Q: What does GGA-PBE give for Sb substituting for Ge in KAgGeF6 (space group F-43m) (1 in 4)?
A: The length of lattice vector a is 8.692 Å, the ⟨d⟩ from the doped site to its 6 NNs is 2.054 Å and the relative change in volume per atom is 3.893 %.